DFT results

Q: What does optB88-vdW//r2SCAN+rVV10 give for tetrakis(dimethylamido)hafnium adsorbed on a full inhibitor layer of aniline (bound by aniline → C6H6N* + H*; 2.7 per nm²), less one molecule per cell, on bare a-Al₂O₃ (1.11 nm² of surface per supercell) (remark: not checked against measurements; one patch of a glass that a learned potential made)?
A: The molecular ΔE_ads (negative for binding) is -1.66 eV.